Calculated properties

At the WC level, ordered AlAs₀.₇₅P₀.₂₅ (P4̄3m, cubic) shows a hole conductivity effective mass (directional harmonic mean) of 0.244 m_e.

According to DFT-LDA, Ga₃As₂Bi (I4̄m2, tetragonal) (remark: doubtful: it includes the strain energy of another functional's geometry) has an E_f of -0.13 eV atom⁻¹.

According to PBEsol+D3(BJ), a two-dimensional crystal of Sn₂GeSe₆ (P3̄1m, trigonal) (N = 2 layers) has an electron affinity χ of 5.42 eV.

According to HSE03, N substituting for O (site 5 of 6) in ordered W₀.₇₅Mo₀.₂₅O₃ (P4mm, tetragonal) (with 8.33% nitrogen) has a calculated largest eigenvalue gap in the neighborhood of the Fermi level of 0.584 eV, a calculated HOMO-LUMO gap of 0.000 eV, a net spin magnetic moment per cell of 1 Bohr magnetons and a maximum spin magnetic moment on a single atom of 0.452 Bohr magnetons.

At the DFT (PBEsol) level, V₆HgGe (Pm3̄, cubic) shows a unit-cell parameter a of 4.793 angstrom.

At the HSE06@PBE level, a two-dimensional crystal of MgSn₅O₆ (Pm, monoclinic) (N = 2 layers) shows a calculated bandgap of 1.93 eV.

According to DFT (PBEsol), the (010) surface of Rh2Sn (Pnma) (8.4 Å film) has a N(E) within ~0.2 eV of E_F of 0.891 states/eV per atom.

According to DFT (PBEsol), GaAlAsSb (P3m1, trigonal) has a volume per atom of 26.0 A^3/atom.

At the PBE+D3(BJ) level, Ga₂Al₃InP₄As₂ (Cm, monoclinic) (remark: doubtful) shows an electron effective mass m* of 0.17 m_e.

At the HSE06@PBE level, Ga3PAs2 (P63mc) shows a calculated bandgap of 1.50 eV.

According to DFT (PBE), ordered Hf₀.₅Ti₀.₅Ge (Amm2, orthorhombic) has an E_f of -0.46 eV atom⁻¹.

According to DFT-LDA, the (11-20) surface of wurtzite CdS (P63mc) (12.6 Å film) has an electron affinity χ of 4.38 eV. In experiments on CdS (P63mc), the electron affinity is 4.5 eV (approximate value).